DFT results

baddeleyite (zirconia), substitutional lanthanum impurity at the zirconium site (LaZr), charge +1, spin 1, about C1 symmetry, nucleus: Zr with 7 O at 2.03 to 2.33 Å, 3.96 Å from the atom with the most spin by DFT-HSE06 (remark: a lower, rearranged state exists; the isotropic part is numerically unsure by about 3 MHz; the isotropic part lacks core polarization) → ⁹¹Zr principal hyperfine coupling constant of smallest magnitude -1.88 MHz, intermediate-magnitude principal value of the ⁹¹Zr hyperfine tensor -1.96 MHz, A(⁹¹Zr) principal value (largest in magnitude) -8.17 MHz